First-principles data

| formula | space group | case | functional | remark | result |
|---|---|---|---|---|---|
| CuAu-ordered AlGaAs2 | P-4m2 | interstitial tantalum (Ta_i), ordered alloy | HSE | a lower state may be missing; this method missed its lab check | maximum stable charge state 2 e; lowest charge state that is stable 0.00 e |
| In4AsP3 | P-43m | interstitial hydrogen (H_i), ordered alloy | HSE | a charge may not be stable; a lower state may be missing; a further charge may be stable | maximum stable charge state 1 e; lowest charge state that is stable -1 e |
| hawleyite (CdS) | - | interstitial molybdenum (Mo_i) | DD-RSH-CAM | a lower state may be missing; a further charge may be stable; this method missed its lab check | maximum stable charge state 4 e; lowest charge state that is stable 0.00 e |
| B-Nb2O5 | C2/c | chlorine on the oxygen site (Cl_O), 8f position, CN = 2 (Nb), average neighbour distance 1.94 Å | HSE | a further charge may be stable; this method missed its lab check | maximum stable charge state 1 e; lowest charge state that is stable 0.00 e |
| molybdenite (MoS2) | P6_3/mmc | ruthenium on the molybdenum site (Ru_Mo) | r2SCAN+rVV10 with HSE06 band edges | a charge may not be stable | maximum stable charge state 2 e |
| tetragonal TiPbO3 | - | nickel on the lead site (Ni_Pb) | r2SCAN with HSE06 band edges | a further charge may be stable; this method missed its lab check | maximum stable charge state 1 e; lowest charge state that is stable -1 e |
| zinc blende GaSb | F-43m | interstitial chromium (Cr_i) | DD-RSH-CAM | a lower state may be missing; a further charge may be stable; this method missed its lab check | maximum stable charge state 1 e; lowest charge state that is stable 0.00 e |
| anatase TiO2 | I4_1/amd | vanadium on the titanium site | r2SCAN with HSE06 band edges | this method missed its lab check | maximum stable charge state 1 e; lowest charge state that is stable -1 e |
| Si2ON2 | Cmc2_1 | interstitial manganese (Mn_i) | r2SCAN with HSE06 band edges | a lower state may be missing | maximum stable charge state 2 e; lowest charge state that is stable -3 e |
| zinc-blende InAs | F-43m | Hf on In's site | r2SCAN+rVV10 with HSE06 band edges | a further charge may be stable; this method missed its lab check | maximum stable charge state 1 e; lowest charge state that is stable 0.00 e |
| zinc blende GaAs | F-43m | ruthenium on the gallium site (Ru_Ga) | HSE | - | maximum stable charge state 1 e |
| alpha-AlF3 | - | lanthanum on the aluminum site (La_Al) | HSE | a further charge may be stable; the carriers may be the host's own; a charge may not be stable | maximum stable charge state 2 e |